HSE06 gives AuSnBi (space group F-43m) (remark: doubtful: it includes the strain energy of another functional's geometry) a formation energy from the elements of 0.0 eV per atom.